Simulation summary

Task: estimate the r2SCAN+rVV10 result for the ligand transfer O* + CH3COCl → O-CO(CH3)* + Cl*, which hands Cl to a top Hf atom (originally bonded to 6 O) on bare monoclinic HfO2(-111) (1.31 nm² cell).
Answer: equilibrium length of the newly formed Cl-Hf bond in the optimized product structure 2.45 Å and equilibrium length of the newly formed C-O bond in the optimized product structure 1.31 Å